Calculated properties

When YAl3Ge3 (space group #148) is calculated with r²SCAN, the ħω_p is 1.62 eV, the root-mean-square Fermi velocity is 4.30 ×10⁵ m/s, the product of electrical resistivity ρ and carrier mean free path λ is 87.2 ×10⁻¹⁶ Ω m², the lowest plasma frequency ωp is 1.40 eV, the maximum plasma frequency is 1.71 eV and the ρλ product along the best axis is 76.8 ×10⁻¹⁶ Ω m². When BaLaCu2As2 (space group #164) is calculated with r²SCAN, the ħω_p is 2.34 eV, the root-mean-square Fermi velocity is 2.89 ×10⁵ m/s, the product of electrical resistivity ρ and carrier mean free path λ is 28.3 ×10⁻¹⁶ Ω m², the lowest plasma frequency ωp is 0.69 eV, the maximum plasma frequency is 2.82 eV and the ρλ product along the best axis is 19.7 ×10⁻¹⁶ Ω m². When Hf2FeZn (space group #123) is calculated with r²SCAN, the ħω_p is 3.96 eV, the root-mean-square Fermi velocity is 4.45 ×10⁵ m/s, the product of electrical resistivity ρ and carrier mean free path λ is 15.0 ×10⁻¹⁶ Ω m², the lowest plasma frequency ωp is 3.61 eV, the maximum plasma frequency is 4.58 eV and the ρλ product along the best axis is 11.4 ×10⁻¹⁶ Ω m². When ScHf3 (space group #59) is calculated with r²SCAN, the ħω_p is 3.23 eV, the root-mean-square Fermi velocity is 3.65 ×10⁵ m/s, the product of electrical resistivity ρ and carrier mean free path λ is 18.5 ×10⁻¹⁶ Ω m², the lowest plasma frequency ωp is 3.08 eV, the maximum plasma frequency is 3.48 eV and the ρλ product along the best axis is 15.7 ×10⁻¹⁶ Ω m².